DFT results

At the rMS-RPBEl level, an Au(Ni) center (5-fold site) in YNi3Si3 (I4/mmm) (1/12 substitution) shows a density of states within about 0.4 eV of the Fermi level of 0.358 states/eV per atom.

At the mTASK level, the (010) surface plane of YIr2B2 (Fddd) (slab thickness = 6.9 Å) shows a work function of 4.18 eV.